Simulation summary

A Mg dopant on a Sn site in cubic Cu4SbSn (F-43m, #216) (1/4 substitution) was studied in PBEsol, where its density of states within about 0.4 eV of the Fermi energy equals 0.319 states/eV per atom. Within r2SCAN, the (010) surface of InGaPAs (Pmm2) (10.2 Å film) is found to have a calculated bandgap energy of 0.9 eV. rhombohedral AlGa4N2P3(11-20) surface (R3m, #160) (3.6 Å thick) was studied in SCAN+rVV10, where its valence band maximum below the vacuum level equals 6.0 eV. Within rev-vdW-DF2, a Pd dopant on an Al site (next to 8 Al and 4 Rh) in hexagonal Al5Rh2 (P6_3/mmc, #194) (1/20 substitution) (remark: doubtful: it includes the strain energy of another functional's geometry) is found to have an energy of substitution of 0.0 eV.